DFT results

* low-cristobalite SiO2(101) (single-silanol coverage: 4.9 nm⁻²), band of the Si-O stretch of OH bonded to Si (mixed with the motion of the slab's own bonds; one mode per cell) at the reacting site after the step O-HfCl3* + H2 → O-HfHCl2* + HCl (earlier: HfCl4 binds at O-H and loses Cl as HCl), 1.6 nm² cell: PBEsol (remark: not checked against measurements; the product may have lower forms) infrared intensity (per cell, field normal to the surface) 8.2 km/mol
* NH2/H-terminated AlN(10-10) (one NH2 on each surface Al, one H on each surface N), band of the rock of NH2 bonded to Al (mixed with the wag of NH2 bonded to Al; the lower in wavenumber of 2 such; one mode per cell) at the reacting site after the step N-H* + Hf(NMe2)4 → N-Hf(NMe2)3* + HNMe2, 0.9 nm² cell: rev-vdW-DF2 (remark: not checked against measurements; the product may have lower forms; less sure, as it couples to atoms that were held) infrared intensity (per cell, field normal to the surface) 0.1 km/mol
* amorphous InGaZnO4 surface carrying 6.9 × 10¹⁴ OH/cm², band of the bend of OH bonded to two Zn (mixed with the bend of OH bonded to Ga and In; the lower in wavenumber of 2 such; one mode per cell) at the reacting site after the step O-SiH3* + H2O → O-SiH2(OH)* + H2 (earlier: SiH3(NiPr2) binds at O-H and loses NiPr2 as HNiPr2), 1.2 nm² cell: PBEsol (remark: not checked against measurements; one small patch, and a learned potential made the glass; the product may have lower forms; rough, from few k-points) infrared intensity (per cell, summed over both in-plane directions) 14 km/mol
* hydroxylated m-HfO2(001) with 7.6 bridging OH/nm², band of the skeletal bend at Si bonded to three C and O (mixed with the rock of CH3 bonded to Si; one mode per cell) at the reacting site after the step O-H* + SiMe3(NMe2) → O-SiMe3* + HNMe2, 1.1 nm² cell: rev-vdW-DF2 (remark: not checked against measurements; the product may have lower forms; less sure, as it couples to atoms that were held) infrared intensity (per cell, field normal to the surface) 0.5 km/mol